{"formula": "wurtzite GaN", "sg": "P63mc", "case": "Mn on Ga's site next to a vacancy of N, charge -1, spin 2, about C1 symmetry, nucleus: Ga with 3 N at 1.97 to 2.02 Å, 2.76 Å from the atom with the most spin", "xc": "HSE", "remark": "may be spin-contaminated; the isotropic part lacks core polarization", "isotropic hyperfine parameter a(⁶⁹Ga) [MHz]": -404, "dipolar hyperfine coupling T(⁶⁹Ga) (A∥ = A_iso + 2T) [MHz]": -11.5}
{"formula": "beta-gallium oxide", "sg": "C2/m", "case": "Pd incorporated on the Ga sublattice, charge -1, spin 1, on the Ga site with 6 O at a mean 2.00 Å, about Cs symmetry, nucleus: Ga with 4 O at 1.79 to 1.87 Å, 3.4 Å from the atom with the most spin, mean of 2 alike", "xc": "HSE", "remark": "the isotropic part lacks core polarization", "isotropic hyperfine parameter a(⁶⁹Ga) [MHz]": 9.47, "dipolar hyperfine coupling T(⁶⁹Ga) (A∥ = A_iso + 2T) [MHz]": 1.01}